formula  space group  case  method  maximum site-projected spin moment [Bohr magnetons]
Rb2OsF2Cl4  C2/m  -  PBEsol  1.056
orthorhombic Ba2CuF6  No. 64  -  r2SCAN  0.768
hexagonal CmCl3  No. 176  (0001) slab, 10.3 Å thick  r2SCAN  6.814
monoclinic VPt3S4Se4  No. 6  -  vdW-DF  1.150